Calculated properties

## 4H-SiC/SiO2 heterostructure formed on the polar faces (model no. 2), C atom (bonded to 3 Si at 1.99 to 2.00 Å; 0.0 Å from the defect's centre; 0.4 Å into the amorphous SiO2 from the interface at the Si face (0001) of 4H-SiC) at a C dangling bond (backed by three Si, a C adatom over a second-layer C) (charge 0; spin moment 1 μB; 0.4 Å into the amorphous SiO2 from the interface at the Si face (0001) of 4H-SiC) in a stack
hybrid DFT (HSE06) results
remark: one small model of the interface
IAO partial charge on C in the ground state: -0.68 e